Computed values

We ran r2SCAN and r2SCAN+rVV10 on BiN2F5 in Immm, orthorhombic and found that its ε∞ is 2.15, its ε0 − ε∞ is 2.42, its refractive index is 1.47, its birefringence is 0.031, its sub-gap reflectivity R is 0.036 and its αe is 9.06 Å³ per formula unit.

When Sr3SiO in Imma, orthorhombic is calculated with r2SCAN+rVV10 and r2SCAN, the average longitudinal optical (LO) phonon energy is 32 meV.

We ran r2SCAN meta-GGA on Ca2GaGeN in P21/m, monoclinic and found that its F_vib(50 K) is 40 meV atom⁻¹, its F_vib(100 K) is 37 meV atom⁻¹, its F_vib(200 K) is 22 meV atom⁻¹, its F_vib(298 K) is -4 meV atom⁻¹, its F_vib(600 K) is -123 meV atom⁻¹ and its F_vib(1000 K) is -340 meV atom⁻¹.

When Y2CrO6 in C2/c, monoclinic is calculated with r2SCAN meta-GGA, the phonon cutoff frequency is 1011 cm⁻¹, the highest longitudinal-optic mode frequency at the Brillouin zone centre is 1011 cm⁻¹, the centroid of the phonon DOS is 372 cm⁻¹, the Debye characteristic temperature from the first moment of the phonon spectrum is 713 K, the largest frequency gap in the phonon band structure is 305 cm⁻¹ and the zero-point energy correction is 69.1 meV atom⁻¹.

We ran HSE06 + spin-orbit coupling on holes in ZnHfN2 in P3m1 and found that its thermopower at 600 K for a doping level of 1e+18 cm⁻³ is 578 μV/K, its thermopower at 600 K for a doping level of 1e+19 cm⁻³ is 382 μV/K, its thermopower at 600 K for a doping level of 1e+20 cm⁻³ is 208 μV/K and its thermopower at 600 K for a doping level of 1e+21 cm⁻³ is 92 μV/K.

We ran r2SCAN meta-GGA on barium aluminum pentafluoride in P212121, orthorhombic (T = 600 K) and found that its median free path ℓ of the phonons that carry heat is 4.7 nm, its thermal-conductivity-weighted median phonon group velocity is 2.2 km/s and its κ-weighted median phonon relaxation time is 1.9 ps.

When RbSn4S8 in C2/m, monoclinic (T = 300 K) is calculated with r2SCAN+rVV10 (remark: metallic, and in good metals electrons carry most of the heat; the lattice part leaves out scattering by electrons, so may be too high), the lattice contribution to the thermal conductivity along a within one grain of size 100 nm is 2.6 W m⁻¹ K⁻¹, the single-grain lattice thermal conductivity κl (b axis, 100 nm grain) is 2.6 W m⁻¹ K⁻¹ and the c-axis lattice thermal conductivity of a single 100 nm grain is 1.1 W m⁻¹ K⁻¹.

We ran r2SCAN meta-GGA on zinc selenate in Cmcm, orthorhombic and found that its per-axis rms displacement of Zn atoms from equilibrium at 298 K is 0.096 Å, its per-axis rms displacement of Se atoms from equilibrium at 298 K is 0.074 Å and its per-axis rms displacement of O atoms from equilibrium at 298 K is 0.097 Å.